Computed values

We ran RPBE on interphase-boundary diffusion of Zr along coincidence-matched Cu(111)/Al-terminated α-Al$_2$O$_3$(0001) (13:4 lattice match, 13.9° rotation, strains of -4.2% and -4.2% in Al$_2$O$_3$) (remark: the same calculation in r2SCAN missed its lab check; an idealized interface; metastable, as the host can rebuild around the defect; the cell's two interfaces act on each other across the thin layer) and found that its energy of the Zr interstitial or interstitialcy above the most stable state of Zr there is 0.88 eV.